Task: estimate the LAK on r2SCAN geometries result for an O atom (bonded to 1 In, 1 Ga and 1 Zn; to 2 In, 1 Ga and 1 Zn without the defect; 2.75 Å from the defect) at an O vacancy (charge +2; the missing O was bonded to 2 In and 1 Ga; nearest metals In at 2.1 Å, In at 2.5 Å, Ga at 2.6 Å, Ga at 3.2 Å and Zn at 3.6 Å) in a-InGaZnO4 (low density, 5.53 g/cc) (remark: such values missed their lab check; a learned potential made the glass; includes a lasting rearrangement of the glass).
Answer: quadrupole coupling C_Q of ¹⁷O 4.35 MHz

Task: estimate the DFT-PBEsol result for Au2Ga (Cmc2_1) (crystal structure from r2SCAN, cell edges a, c, b in order of increasing length).
Answer: product ρλ of resistivity and mean free path (constant mean free path, along a) 22.8 ×10⁻¹⁶ Ω m², product ρλ of resistivity and mean free path (constant mean free path, along b) 24.6 ×10⁻¹⁶ Ω m², product ρλ of resistivity and mean free path (constant mean free path, along c) 27.1 ×10⁻¹⁶ Ω m² and product ρλ of resistivity and mean free path (constant mean free path, from the conductivity's mean over directions) 24.7 ×10⁻¹⁶ Ω m²

Q: What does PBEsol ΔSCF on r2SCAN+rVV10 geometries give for an O atom (bonded to C) of intact adsorbed CO on clean (0001) surface of ruthenium (surface coverage 0.99 nm⁻²) (remark: not checked against measurements)?
A: The core-level O 1s binding-energy shift (relative to O bonded to C in gaseous CO, after adding the adsorbate-free surface's work function) is -5.82 eV.

Task: estimate the r2SCAN on r2SCAN+rVV10 geometries result for the reaction Si-O + HCl → Si-Cl + H-O of one molecule with one Si-O bond in methylated silica glass (SiCOH) with three Si atoms for every two methyl groups (simulation cell Si27C18O45H54) (for one representative 1.62 Å Si–O bond, attacked Si coordinated by 3 O and 1 C, leaving O by 2 Si, Si–O–Si angle 150°) (remark: barely checked against measurements; the glass is a bond-switching model; probably about 0.2 eV too low, to judge by coupled cluster on molecules).
Answer: transition-state energy (relative to the free gas and the empty glass) 1.54 eV and activation barrier (from the molecule's lowest state beside the bond) 1.72 eV

Task: estimate the TASK on r2SCAN geometries result for InGaZnO4 (R3m) with Ta on 11.1% of the Ga sites (1.4×10²¹ cm⁻³) (crystal with Ga and Zn in separate layers, periodic array of neutral dopants, at the undoped r2SCAN lattice, no spin-orbit coupling) (remark: the same calculation in HSE06 missed its lab check).
Answer: calculated change in the band gap on doping (between the host-like band edges) 0.023 eV

Task: estimate the DFT-HSE06 result for the N_O-Cu_i associate in monoclinic HfO2 (P2_1/c) (energetically preferred configuration in each charge state) (remark: not checked against measurements).
Answer: change in formation energy at a hydrostatic volume change of -1.5% (charge +2, Fermi level at the valence band top) 132 meV, change in formation energy at a hydrostatic volume change of +1.5% (charge +2, Fermi level at the valence band top) -160 meV, change in formation energy at -2% biaxial strain in the (001) plane (charge +2, Fermi level at the valence band top) 299 meV, change in formation energy at +2% biaxial strain in the (001) plane (charge +2, Fermi level at the valence band top) -346 meV, change in formation energy at -1% strain under uniaxial stress along [100] (charge +2, Fermi level at the valence band top) 57 meV and change in formation energy at +1% strain under uniaxial stress along [100] (charge +2, Fermi level at the valence band top) -64 meV

Task: estimate the r2SCAN+rVV10 result for tricarbonyl(trimethylenemethane)ruthenium adsorbed on a full inhibitor layer of 2,2,6,6-tetramethyl-3,5-heptanedione (enol) (bound by Hthd + OH* → C11H19O2* + H2O; 1.4 per nm²) on amorphous SiO2 with 4.1 OH/nm² (supercell area of 1.45 nm²) (remark: not checked against measurements; one patch of a glass that a learned potential made; the reference layer relaxed to a lower form; the slab has a lower form).
Answer: molecular adsorption energy (negative if bound) -0.55 eV

Task: estimate the rev-vdW-DF2//r2SCAN+rVV10 result for the reaction HCl(g) → HCl(surface, split or whole) on AlN(10-10), with one NH2 on each top Al and one H on each top N, after adsorbing 4.3 HCl per nm² (cell area 0.93 nm²) (remark: not checked against measurements).
Answer: mean reaction energy (from zero up to this coverage) -1.43 eV and mean reaction energy (from 2.2 per nm² up to this coverage) -1.30 eV

Task: estimate the r2SCAN+rVV10 result for Sc-doped polar orthorhombic (Pca2_1) ZrO2 with Sc on 6.25% of cation sites, compensating vacancies on 1.56% and uncompensated vacancies on 3.12% of the O sites (stress-free, one Zr30Sc2O61 SQS, monodomain, 1 = long axis, 3 = polarization direction with fluorite as the nonpolar reference) (remark: not checked against measurements).
Answer: elastic constant C11 351 GPa, elastic constant C22 363 GPa, elastic constant C33 352 GPa, elastic constant C23 122 GPa, elastic constant C13 111 GPa and elastic constant C12 142 GPa

Q: What does r2SCAN+rVV10//rev-vdW-DF2 give for H adatom on Rh(111) precovered with 6.0 CH3 per nm² (A = 1.01 nm²) (remark: the same calculation in rev-vdW-DF2 missed its lab check on clean surfaces; the search may have missed a lower arrangement of the layer; the slab's lower magnetic state isn't used)?
A: The formation energy (against H2(g)) is -0.54 eV and the change in adsorption energy from the clean surface (positive if weaker) is 0.10 eV.

Q: What does DFT-r2SCAN give for the As_C-Mg_C associate in diamond (C) (energetically preferred configuration in each charge state)?
A: The lowest principal value of the elastic dipole (positive if it expands the crystal) (charge -1, Fermi level at the valence band top) is 35.4 eV, the middle principal value of the elastic dipole (positive if it expands the crystal) (charge -1, Fermi level at the valence band top) is 67.5 eV and the highest principal value of the elastic dipole (positive if it expands the crystal) (charge -1, Fermi level at the valence band top) is 67.5 eV.

Q: What does binary-encounter-Bethe (BEB) theory on Hartree-Fock orbitals with an ωB97M-V threshold give for gaseous Al(vinyl)Cl2 (name: dichloro(vinyl)aluminium) (remark: not checked against measurements)?
A: The total electron-impact ionization cross section at 100 eV is 12.7 Å², the total electron-impact ionization cross section at 200 eV is 9.79 Å², the total electron-impact ionization cross section at 500 eV is 5.61 Å² and the total electron-impact ionization cross section at 1000 eV is 3.37 Å².